Computed values

CoCaOTe in #186 was studied in r²SCAN+U, where its density equals 4.77 g/cm³.
HfPdCu2 in Pmmn was studied in r2SCAN, where its density equals 11.72 g/cm³, its energy above competing phases equals 50 meV/atom, its cohesive energy equals 4.97 eV/atom and its states at Fermi level equals 0.42 per eV per atom.
Sn₃Ti₇O₂₀ in #65 was studied in r2SCAN, where its density equals 5.13 g/cm³, its energy above competing phases equals 37 meV/atom and its cohesive energy equals 6.16 eV/atom.
Sr24Hf6O35Te in P1 was studied in r2SCAN, where its density equals 5.98 g/cm³, its energy above competing phases equals 121 meV/atom and its cohesive energy equals 5.91 eV/atom.